Simulation summary

Au3VSSe3 in R3m / DFT-r2SCAN / hole mass (harmonic mean over directions) 0.451 m_e
Pb<sub>5</sub>S<sub>3</sub>Te<sub>2</sub> in C2/m, #12 / optB88-vdW / hole mass (harmonic mean over directions) 0.175 m_e
Zr<sub>2</sub>S<sub>3</sub>Se in Pm, #6 / DFT (LDA) / hole mass (harmonic mean over directions) 0.688 m_e
Cs<sub>5</sub>AgO<sub>2</sub>Te in P4/mmm, #123 / r2SCAN+D4 (remark: doubtful) / hole mass (harmonic mean over directions) 1.740 m_e
Cs3KMoWO8 in P3m1 / rSCAN (remark: doubtful) / hole mass (harmonic mean over directions) 5.448 m_e
Cs<sub>2</sub>Pb<sub>2</sub>I<sub>4</sub>ClBr in Amm2, #38 / BEEF-vdW / hole mass (harmonic mean over directions) 0.265 m_e
Pb<sub>2</sub>Zn<sub>3</sub>Se<sub>4</sub>Te in R3m, #160 / DFT-r2SCAN / hole mass (harmonic mean over directions) 0.868 m_e
Au<sub>2</sub>TiSe<sub>3</sub> in Imm2, #44 / mTASK / hole mass (harmonic mean over directions) 0.462 m_e
RbPSe<sub>3</sub> in Immm, #71 / DFT-r2SCAN (remark: doubtful) / hole mass (harmonic mean over directions) 0.840 m_e
Mg<sub>2</sub>NBr in R3m, #160 / DFT-r2SCAN / hole mass (harmonic mean over directions) 0.796 m_e
Ti<sub>2</sub>Rh<sub>2</sub>SbAs in P-4m2, #115 / MGGAC / hole mass (harmonic mean over directions) 0.613 m_e
PbVAsO<sub>6</sub> in P312, #149 / TASK / hole mass (harmonic mean over directions) 0.630 m_e